| compound | space group | case | experiment | theory | remark | result |
|---|---|---|---|---|---|---|
| triclinic InLiNa2Br2Cl4 | P1 | - | - | DFT-r2SCAN | - | me* 0.82 m_e |
| trigonal Sn3Ge4C | P3m1 | +2% uniaxial strain along [0001], other dimensions held | - | DFT-HSE06 | - | ΔE vs. the undeformed cell 4.698 meV atom⁻¹; σ_uniaxial (tensile > 0) 3.043 GPa |
| In2S3 | R-3m | - | In2S3 (β, I41/amd): band gap = 2.0 eV (direct) | DFT-HSE06 | - | calculated Eg 1.45 eV |
| cubic PdMo3 | Pm-3n | - | - | PET-OMat-S (machine-learned potential) | - | lowest zone-centre optic mode frequency (negative when imaginary) 102.6 cm^-1 |
| monoclinic RbPBr6 | C2/m | - | - | DFT-HSE06 | - | lowest zone-centre optic mode frequency (negative when imaginary) 24.13 cm^-1 |
| low-temperature orthorhombic NaCN | Pmmn | - | - | DFT-PBEsol | without LO-TO splitting | ω_max(Γ) 2128 cm^-1 |
| rhombohedral In4ZnN4S | R3m | +1% biaxial strain in the (0001) plane | - | DFT-r2SCAN | - | calculated Eg 0.00 eV |
| cubic AlCo2Cr | Fm-3m | -1% biaxial strain in the (001) plane | - | PBEsol+DMFT | - | maximum long-time d-shell magnetic moment in the paramagnetic phase 2.167 μB; largest instantaneous d-electron local moment 2.794 μB |
| BeZn3S2TeSe | Amm2 | - | - | DFT-r2SCAN | - | ρ_calc 4.696 g/cm^3; average distance from each atom to its closest neighbor 2.304 Å; a-axis lattice constant 3.921 Å; cell length b 7.776 Å; unit cell dimension c 11.04 Å; average distance between Se and its 4 nearest neighbours 2.424 Å |
| Ba2LaRuO6 | R-3 | +1.5% biaxial strain in the (0001) plane, other dimensions held | - | SevenNet-0 (machine-learned potential) | not the ground state; without LO-TO splitting | ω_max(Γ) 672 cm^-1 |
| AuRhO2 | R-3m | - | - | M05 | - | calculated Eg (direct) 3.648 eV |
| Ga2Al2As3Bi | R3m | - | - | DFT (LDA) | - | electronic DOS in a window of about ±0.2 eV centered on the Fermi energy 0.040 states/eV per atom |
| cubic ZnS | - | +3% shear strain between [110] and [001] | unstrained ZnS (zinc blende, F-43m): band gap = 3.68 eV (direct, bulk) | DFT-r2SCAN | - | calculated Eg (direct) 2.624 eV |
| MgCu5 | Cmmm | on the lattice of MgNi5 | - | EAM (force field) | without LO-TO splitting | ω_max(Γ) 379 cm^-1 |
| Ba3V2O8 | R-3m | +1.5% uniaxial strain along [1-100] | - | DFT-r2SCAN | - | average lateral strain -0.420 % |
| tetragonal AuBaSi2Ge | I4mm | - | - | DFT-r2SCAN | - | mean atomic volume 21.5 Å³/atom |
| tetragonal CdAg2Se4 | I41/a | at 6 GPa | - | MACE-MPA-0 (machine-learned potential) | without LO-TO splitting | ω_max(Γ) 201 cm^-1 |
| tetragonal CdGeBi2 | I-42d | - | - | DFT (LDA) | - | lowest zone-centre optic mode frequency (negative when imaginary) 15.85 cm^-1 |
| trigonal Al2GaP2As | P3m1 | +2% uniaxial strain along [11-20], other dimensions held | - | PBEsol+D3(BJ) | - | calculated Eg 1.18 eV |
| TeO3 | R-3c | -4.5% biaxial strain in the (11-20) plane | - | PBEsol+D3(BJ) | - | lowest zone-centre optic mode frequency (negative when imaginary) 192.6 cm^-1; average high-frequency dielectric constant 5.039; static refractive index n(0) averaged over directions 2.245 |
| RbKBr2 | Fm-3m | - | - | LAK | - | mean atomic volume 33.2 Å³/atom |
| MnP-type PtGe | Pnma | +3% biaxial strain in the (001) plane, other dimensions held | - | DFT-PBEsol | - | electronic DOS in a window of about ±0.2 eV centered on the Fermi energy 0.261 states/eV per atom; ΔE vs. the undeformed cell 31.15 meV atom⁻¹; average in-plane normal stress (+ tensile, − compressive) 9.451 GPa |
| orthorhombic ZrSi2C3 | Imm2 | - | - | SevenNet-0 (machine-learned potential) | - | polycrystalline shear modulus in the Voigt-Reuss-Hill approximation 68.45 GPa; Young's modulus (Voigt–Reuss–Hill average) 183.5 GPa; polycrystalline Poisson's ratio ν (Hill average) 0.340; vL (polycrystal) 8.233 km s⁻¹; transverse elastic wave velocity in the polycrystal 4.051 km s⁻¹; θD from elastic constants 588.7 K |
| rhombohedral BiNa2CsBr6 | R3 | - | - | r²SCANh | - | calculated Eg 4.51 eV |
| monoclinic GeCSi6 | Pm | - | - | TPSS | - | electronic DOS in a window of about ±0.4 eV centered on the Fermi energy 0.102 states/eV per atom |
| orthorhombic ordered Ba0.5Sr0.5Ag2 | Immm | - | - | PET-OMat-S (machine-learned potential) | - | mean atomic volume 29.1 Å³/atom |
| tetragonal PbZrO4 | I-4m2 | - | - | DFT-PBEsol | doubtful | directionally averaged hole effective mass (harmonic mean) 3.585 m_e |
| tetragonal SnGa2ZnN4 | I-42m | - | - | evGW0@PBEsol | - | calculated Eg 1.81 eV |
| tetragonal WAg2Te4 | I-42m | - | - | rVV10 | without LO-TO splitting | ω_max(Γ) 215 cm^-1 |
| trigonal ordered Ga1.5Al0.5NP | P3m1 | -0.75% uniaxial strain along [11-20] | - | DFT-PBEsol | - | electronic DOS in a window of about ±0.2 eV centered on the Fermi energy 0.092 states/eV per atom; ΔE vs. the undeformed cell 0.315 meV atom⁻¹; σ_uniaxial (tensile > 0) -0.922 GPa |
| BaSrCu4O4 | I-4m2 | - | - | DFT-HSE06 | doubtful: it includes the strain energy of another functional's geometry | ΔE_mix vs. I41/amd BaCu2O2 and I41/amd SrCu2O2 8.222 meV atom⁻¹ |
| Cu7Sn | Fm-3m | - | - | r²SCAN+SOC | - | electronic DOS in a window of about ±0.2 eV centered on the Fermi energy 0.284 states/eV per atom |